Calculated properties

## NaAgGa2Te4 (I-4, no. 82), under biaxial strain of -2.25% in the (001) plane
WC results
volume: 31 Å³/atom

## LaCuGa (Imm2, no. 44)
PBEsol results
volume: 20 Å³/atom

## ordered Cd0.75Zn0.25S (P3m1, no. 156)
r²SCAN results
volume: 24 Å³/atom

## VTl2F4 (I4/mmm), +1.6% biaxial strain in the (001) plane
PBEsol results
volume: 17 Å³/atom

## Li2InCl3 (P-4m2), at 4 GPa
LDA results
volume: 19 Å³/atom

## ScC2 (P6/mmm, no. 191)
PET-OMAD-S (machine-learned potential) results
remark: doubtful: it relaxed to a cell whose proportions differ from the given one's by over 8%
volume: 8 Å³/atom

## IrCu2 (P-3m1, no. 164)
r²SCAN results
volume: 13 Å³/atom

## BaMnSb (P4/nmm, no. 129)
SevenNet-0 (machine-learned potential) results
remark: not the ground state
volume: 31 Å³/atom

## Ti4Cr4C3N (I4mm, no. 107)
r2SCAN+rVV10 results
volume: 11 Å³/atom

## KAuH2 (R-3m, no. 166)
PBEsol+D3 results
volume: 20 Å³/atom

## PbS2 (I4/mcm, no. 140), [100] axis strained uniaxially by +3.6%
r2SCAN+SOC results
volume: 24 Å³/atom

## Ti2H (C2/m, no. 12)
HSE06 results
volume: 12 Å³/atom